DFT results

RuFeLaSrO6 (space group No. 7) / r2SCAN+U shifted to the HSE06 gap / calculated excess of the optical onset over the energy gap 0.12 eV / direct absorption onset at α = 10 μm⁻¹ 1.82 eV / direct-transition absorption coefficient α(589 nm) 51 per μm / photovoltaic efficiency limit of a 0.5 μm film from direct optical transitions 23.0 %
GaFe2CrC (space group No. 123) / r2SCAN / wavelength of the reflectance dip 390 nm / reflectance at the local minimum of the reflection spectrum 40 %
IrTiLa (space group No. 129) / r2SCAN / interband imaginary permittivity ε″ at 3 eV 17 / interband imaginary permittivity ε″ at 5 eV 9.8
Ga6Cr2Ti3 (space group No. 59) / r2SCAN / magnetic moment 0.0 μ_B/atom